{"formula": "Mo3ReS8", "case": "sheet, +1% biaxial strain in its plane", "xc": "DFT (PBE)", "density of states within about 0.2 eV of the Fermi energy [states/eV per atom]": 0.339}
{"formula": "CrMo3O12", "sg": "Pm, no. 6", "case": "[010] axis strained uniaxially by -1%", "xc": "rVV10", "volume per atom [Å³ per atom]": 12.7}
{"formula": "NaCu2", "sg": "Fd-3m", "xc": "DFT (PBEsol)", "crystal density [g/cc]": 5.536, "mean nearest-neighbor separation [Å]": 2.660, "a [Å]": 7.115, "average of the 6 shortest interatomic distances from the Cu site [Å]": 2.515}
{"formula": "Hf2SSe2Te", "sg": "P3m1, no. 156", "case": "applied [11-20]–[0001] shear of +2.25%", "xc": "PBE+D3(BJ)", "remark": "doubtful", "density of states within about 0.2 eV of the Fermi energy [states/eV per atom]": 0.196}
{"formula": "AgCrMn3O8", "sg": "C2/m, no. 12", "xc": "DFT (PBEsol)", "ΔEf [eV/atom]": -1.59}
{"formula": "tantalum(IV) selenide", "case": "nanosheet, same cell size and shape as TaS2", "xc": "DFT-LDA", "work function φ [eV]": 5.54}
{"formula": "cesium hexafluorostannate(IV)", "sg": "Fm-3m, no. 225", "case": "under 5 GPa", "xc": "DFT (PBEsol)", "lowest optical phonon frequency at Γ (imaginary shown as negative) [1/cm]": 82.73, "average high-frequency dielectric constant": 2.405, "direction-averaged n(0)": 1.551, "birefringence Δn (ne − no)": 0.000}
{"formula": "GeSi4C5", "sg": "R3m", "xc": "rev-vdW-DF2", "a [Å]": 2.942, "cell length c [Å]": 47.14, "crystal density [g/cc]": 3.454, "mean nearest-neighbor separation [Å]": 1.785, "shortest bond length from Si to its first coordination sphere [Å]": 1.817, "largest Si–ligand distance in the first coordination shell [Å]": 2.397}
{"formula": "PtCuOSe", "sg": "R3m", "case": "-1.5% biaxial strain in the (10-10) plane", "xc": "PET-OMAD-S (machine-learned potential)", "volume per atom [Å³ per atom]": 13.9}
{"formula": "PbHf2W2S6", "sg": "P4/mmm, no. 123", "xc": "revPBE", "remark": "doubtful: it includes the strain energy of another functional's geometry", "ΔEf [eV/atom]": -0.60}
{"formula": "Ge5Si3", "sg": "P3m1, no. 156", "case": "+1.5% biaxial strain parallel to (0001), zero out-of-plane strain", "xc": "DFT (PBE)", "remark": "without LO-TO splitting", "highest Γ-point phonon frequency [1/cm]": 384}
{"formula": "ZrSiC2", "sg": "P3m1, no. 156", "xc": "DFT (PBEsol)", "remark": "doubtful", "CBM effective mass [m_0]": 0.63}